Computed values

The point defect Sb_Ta in 211 MAX phase Ta₂AlC (1-in-16 replacement) was studied in HSE12s, where its near-Fermi-level density of states (DOS, window half-width ≈ 0.4 eV) equals 0.294 states/eV per atom. Within optB86b-vdW, a neutral Se interstitial in CuGeAsSe (R3m) (28-atom cell) is found to have a near-Fermi-level density of states (DOS, window half-width ≈ 0.4 eV) of 0.312 states/eV per atom. Within HSE06, TiTa₄C₄ (#87) is found to have a near-Fermi-level density of states (DOS, window half-width ≈ 0.4 eV) of 0.301 states/eV per atom. Within GGA-PBEsol, Ru substituting for Ti in MoSi2-type Ti2Pd (I4/mmm) (1 in 18) is found to have a near-Fermi-level density of states (DOS, window half-width ≈ 0.4 eV) of 0.864 states/eV per atom.